{"formula": "W-doped SnO₂ (P42/mnm, 6.25% of Sn sites substituted, 1.7×10²¹ cm⁻³)", "case": "neutral dopants arranged periodically, fixed undoped r2SCAN cell, without spin-orbit interaction", "xc": "DFT (r2SCAN)", "remark": "not checked against measurements; dopant states pin the Fermi level, so the carrier count is an estimate", "calculated mean energy of the majority-spin W d level in the gap (above the valence band edge) [eV]": 1.81, "calculated bottom of the majority-spin W d level in the gap (above the valence band edge) [eV]": 1.67, "calculated top of the majority-spin W d level in the gap (above the valence band edge) [eV]": 1.88, "filling of the majority-spin W d level in the gap [%]": 100, "share on W of the majority-spin W d level in the gap [%]": 72}
{"formula": "a Si dangling bond (backed by two N and one O) near the interface of Si2N2O on Si(001)", "case": "3.5 Å into the amorphous Si2N2O from interface 1, total charge 0, reaction: Si• + H2O → Si-OH + H", "xc": "r2SCAN+rVV10", "remark": "one path at one site in one model; the released atom ends up bonded, not free; not checked against measurements", "Ea,fwd [eV]": 1.13, "reverse activation energy [eV]": 1.23, "reaction energy [eV]": -0.10}
{"formula": "c-Si (Fd-3m) at a substitutional N doping level of 7.7×10²⁰ cm⁻³ (atomic fraction 1.56%)", "case": "ordered doping, neutral 3m-symmetry centers, lattice parameters constrained to undoped r2SCAN values, excluding spin-orbit coupling", "xc": "LAK on r2SCAN geometries", "remark": "not checked against measurements; another form is close in energy, and other methods may prefer it", "calculated center of gravity of the majority-spin in-gap impurity band relative to the valence-band maximum [eV]": 0.09, "calculated energy of the in-gap impurity band bottom in the majority-spin channel with respect to the valence band edge [eV]": -0.03, "calculated energy from the top of the valence band to the top of the majority-spin impurity band within the bandgap [eV]": 0.16, "fractional occupancy f of the majority-spin impurity band within the gap [%]": 100, "proportion of the impurity-induced majority-spin gap states residing on nitrogen [%]": 12, "contribution of the atoms neighboring N to the majority-spin in-gap impurity band [%]": 37}
{"formula": "hydrogen-free silicon oxycarbide glass with 9 atomic percent carbon (simulated as Si₄₂C₁₀O₆₄)", "case": "one Kr atom, TS geometry, bottleneck site of one supercell, within a ring formed by 10 Si, 1 C and 9 O atoms, centred 2.31 Å from the closest atom of the undistorted network, shortest contact Kr···O = 2.62 Å", "xc": "r2SCAN+rVV10", "remark": "the glass is a bond-switching model", "harmonic vibrational frequency of the guest's highest mode with the glass atoms frozen [cm^-1]": 200, "2nd highest harmonic frequency of the guest (host atoms fixed) [cm^-1]": 80}
{"formula": "a free-standing (001) film of 8 cation layers cut from polar orthorhombic (Pca21) Hf0.5Zr0.5O2", "case": "polar axis c, Hf and Zr in alternate planes, 1×2 cell, with 1 × (O²⁻ added on the positive face and O²⁻ taken off on the negative face) per 53 Å² cell", "xc": "r2SCAN+rVV10", "remark": "not checked against measurements", "percent change in the distance between cation planes 1 and 2 with respect to the bulk (counting from the positively polarized surface) [%]": 1.2, "percent change in the distance between cation planes 2 and 3 with respect to the bulk (counting from the positively polarized surface) [%]": -1.3, "percent change in the distance between cation planes 3 and 4 with respect to the bulk (counting from the positively polarized surface) [%]": -1.1, "percent change in the distance between cation planes 4 and 5 with respect to the bulk (counting from the positively polarized surface) [%]": -0.2, "percent change in the distance between cation planes 5 and 6 with respect to the bulk (counting from the positively polarized surface) [%]": -0.2, "percent change in the distance between cation planes 6 and 7 with respect to the bulk (counting from the positively polarized surface) [%]": 0.5}
{"formula": "CH₃CCC(CH₃)O adsorbed on the (100) facet of RuAl with Al as the terminating layer", "xc": "detailed balance with unit sticking on rev-vdW-DF2", "remark": "this method missed its lab check on binding energies", "lg(k_des/s⁻¹) at T = 200 °C": -11.6, "lg(k_des/s⁻¹) at T = 300 °C": -6.2, "lg(k_des/s⁻¹) at T = 400 °C": -2.5}
{"formula": "reaction Ru(dmbd)* → Ru(CH3C(CH)C(CH2)CH3)* + H* on Ru(10-11)", "case": "dmbd: 2,3-dimethylbutadiene", "xc": "r2SCAN+rVV10//rev-vdW-DF2", "remark": "the same calculation in rev-vdW-DF2 missed its lab check", "activation barrier relative to the adsorbed reactant [eV]": 0.46}
{"formula": "amorphous indium-zinc oxide (1:2 In:Zn)", "case": "O atom (bonded to 2 In and 2 Zn; 3.01 Å from the defect) at interstitial H (charge +1; as a hydroxyl; nearest metals Zn at 2.4 Å, Zn at 2.6 Å, Zn at 2.6 Å, Zn at 2.6 Å and Zn at 2.7 Å)", "xc": "HSE06 on r2SCAN geometries", "remark": "such values missed their lab check; a learned potential made the glass; the structure isn't a minimum in HSE06", "nuclear quadrupole coupling constant C_Q of ¹⁷O [MHz]": -3.49}
{"formula": "pair of neutral Li and Hf atoms in vacuum", "case": "positive sign corresponds to δ+ on Hf, lowest electronic state obtained", "xc": "scalar-relativistic r2SCAN", "dipole moment function μ(R) at R = 0.4 Å [D]": 0.98, "dipole moment function μ(R) at R = 0.45 Å [D]": 1.19, "dipole moment function μ(R) at R = 0.5 Å [D]": 0.93, "dipole moment function μ(R) at R = 0.6 Å [D]": 1.46, "dipole moment function μ(R) at R = 0.7 Å [D]": 1.90, "dipole moment function μ(R) at R = 0.8 Å [D]": 2.13}
{"formula": "clean Cu₂O(111) surface", "case": "ordered monolayer of the sulfonic acid C10H5F17O3S (R-SO3H → RSO3* + H*, R = 1H,1H,2H,2H-perfluorodecyl, H* on a surface anion), molecules packed at 1.61 per nm², 1 to a cell", "xc": "rev-vdW-DF2", "remark": "not checked against measurements; a non-stoichiometric surface may be more stable; includes a rearrangement of the surface", "reaction energy per molecule relative to the uncoated surface and gas-phase molecules (negative = favorable) [eV]": -2.61, "monolayer formation energy per unit area from the uncoated surface and the gas (negative if favourable) [eV/nm²]": -4.2}
{"formula": "alpha-quartz SiO2", "sg": "P3221", "case": "Ge on Si's site next to interstitial F, charge 0, spin 1/2, about C1 symmetry", "xc": "r2SCAN on HSE06 geometries", "remark": "HSE06, which gave the structure, may spread the hole too far", "total net spin on fluorine atoms [electrons]": 0.24, "total net spin on germanium atoms [electrons]": -0.01, "total net spin on oxygen atoms [electrons]": 0.77, "total net spin on silicon atoms [electrons]": -0.01}
{"formula": "the first transition state in the aqueous cleavage of the Si-O bond of Si(OSiH3)2(OH)-OSiH3 (a cluster model of SiO2) by HF with HCl", "case": "3 further explicit waters, etchant at 1 mol/L, its parts already together, associative path; at this point: Si-F forms and 3 H transfers", "xc": "ωB97M-V/SMD//B3LYP-D4", "bond order (Wiberg) of the Si–O linkage to the departing fragment": 0.73, "intrinsic atomic orbital (IAO) charge on the Si center [e]": 1.91, "charge of the departing O atom in the intrinsic atomic orbital basis [e]": -1.01, "Wiberg bond index of the forming Si–F bond": 0.21}
{"formula": "adsorbed C₂H₂ on bare Ir(111)", "case": "associative (non-dissociative) adsorption at 0.98 nm⁻²", "xc": "vdW-DF2", "remark": "the same calculation in r2SCAN+rVV10 missed its lab check", "adsorption energy E_ads (negative = exothermic) [eV]": -1.79}
{"formula": "NbN", "sg": "Fm-3m", "case": "in shear on (110) along [1-10], other stresses relaxed", "xc": "DFT (r2SCAN)", "remark": "in r2SCAN the structure is unstable, or nearly so, even before it's strained", "true shear stress τ at γ = 21% [GPa]": 25.0}
{"formula": "cubic Al₃Zr", "sg": "Pm-3m, #221", "case": "Zr vacancy", "xc": "RPBE + defect scattering theory", "remark": "not checked against measurements", "dilute-limit defect resistivity per at.% [μΩ cm per at.%]": 9.61}
{"formula": "tetragonal (P42/nmc) HfO2 with Eu on 6.25% of the cation sites and compensating vacancies on 1.56% of the O sites", "case": "stress-free, one quasi-random Hf30Eu2O63 cell", "xc": "hybrid DFT (HSE06)", "remark": "not checked against measurements; the tetragonal cell is distorted, and is tetragonal only on average; 4f levels left out", "calculated energy band gap (counting any defect levels) [eV]": 6.12}
{"formula": "hydroxylated monoclinic ZrO2(-111), with 4.5 bridging OH per nm²", "case": "tetrakis(dimethylamido)hafnium adsorbed on a full inhibitor layer of bis(dimethylamino)dimethylsilane (bound by SiMe2(NMe2)2 + H* → SiC4H12N* + C2H7N; 2.3 per nm²), less one molecule per cell,, 1.33 nm² cell", "xc": "ωB97M-V//r2SCAN+rVV10", "remark": "not checked against measurements", "E_ads of the molecule (negative = bound) [eV]": -2.29}
{"formula": "polar orthorhombic (Pca2_1) HfO₂, Al on 12.5% of cation sites, Ce on 6.25% of cation sites, compensating O vacancies on 3.12% of O sites", "case": "σ = 0, Hf₂₆Al₄Ce₂O₆₂ SQS (one configuration), monodomain, direction 1 = longest axis, direction 3 = +P defined from the fluorite structure", "xc": "r2SCAN+rVV10", "remark": "not checked against measurements", "piezoelectric stress coefficient e33 [C/m²]": -2.41, "piezoelectric stress coefficient e31 [C/m²]": -1.53, "piezoelectric stress coefficient e32 [C/m²]": -1.77, "piezoelectric stress coefficient e15 [C/m²]": -0.07, "piezoelectric stress coefficient e24 [C/m²]": 0.63}
{"formula": "Mo(110) + adatom", "case": "reaction Mo(CO)3* + CO(g) → Mo(CO)4* at the added Mo atom (originally bonded to 4 Mo), A = 1.75 nm² per surface cell", "xc": "RPBE//r2SCAN+rVV10", "remark": "not checked against measurements; a state may be metastable; a structure isn't fully relaxed", "energy change on ligand uptake [eV]": -1.16}
{"formula": "amorphous InGaZnO₄ with a low mass density of 5.53 g cm⁻³", "case": "O atom (neighbours In at 2.05 Å (which has 5 O), In at 2.05 Å (4 O), In at 2.19 Å (6 O); 3.08 Å from the defect) at an O vacancy holding one H (charge 0; as H on metal; the missing O was bonded to 2 In and 1 Zn; nearest metals In at 1.9 Å, In at 2.3 Å, Zn at 2.4 Å, In at 3.2 Å and Zn at 3.3 Å)", "xc": "HSE06 on r2SCAN geometries", "remark": "a learned potential made the glass; this form is never the stable one in HSE06", "l = 0 component of the spin population in the atom's PAW augmentation sphere [electrons]": 0.005, "np↑ − np↓ within the atomic PAW sphere [electrons]": 0.082}
{"formula": "(0001) face of beta-Si₃N₄ carrying 6.0 OH and 6.0 NH groups per square nanometer", "case": "etch step (*N)2(*NH)SiF + HF(g) → (*N)(*NH)SiF2 + *NH (HF breaking the Si-N back bond (to *N)), 1.50 nm² slab model", "xc": "transition-state theory on HSE06-D3(BJ)//r2SCAN+rVV10", "remark": "r2SCAN+rVV10 missed its lab check on barriers; the saddle may be that of another motion; the surface is metastable, as it has a lower form", "log₁₀ of the barrier-crossing rate (s⁻¹ per free site) from the gas phase at 25 °C and 1 Torr": -13.7, "log₁₀ of the barrier-crossing rate (s⁻¹ per free site) from the gas phase at 250 °C and 1 Torr": -7.0, "log₁₀ of the barrier-crossing rate (s⁻¹ per free site) from the gas phase at 600 °C and 1 Torr": -3.5, "log10 of the forward rate constant (s⁻¹) at 25 °C, starting from the adsorbed reactant": -11.2, "log10 of the forward rate constant (s⁻¹) at 250 °C, starting from the adsorbed reactant": -1.5, "log10 of the forward rate constant (s⁻¹) at 600 °C, starting from the adsorbed reactant": 3.7}
{"formula": "gaseous ClO3", "case": "name: chlorine trioxide", "xc": "CCSD(T)//ωB97X-D3(BJ)", "electron affinity E(optimized neutral) − E(optimized anion) [eV]": 4.13}
{"formula": "wurtzite GaN with Sr on 25% of the cation sites and Zr on 25% of the cation sites", "case": "stress-free, one quasi-random Ga24Sr12Zr12N48 cell", "xc": "hybrid DFT (HSE06)", "remark": "not checked against measurements", "longitudinal sound velocity v33^D [km/s]": 5.67}
{"formula": "orthorhombic Hf₃As₂", "sg": "Pnma, #62", "case": "r2SCAN-relaxed structure, b < c < a", "xc": "DFT (r2SCAN)", "resistivity–mean free path product for transport along a, constant-λ approximation [×10⁻¹⁶ Ω m²]": 33.9, "ρλ along the b axis at constant λ [×10⁻¹⁶ Ω m²]": 37.2, "resistivity–mean free path product for transport along c, constant-λ approximation [×10⁻¹⁶ Ω m²]": 28.3, "ρ0λ from the directionally averaged conductivity in the constant-mean-free-path approximation [×10⁻¹⁶ Ω m²]": 32.7}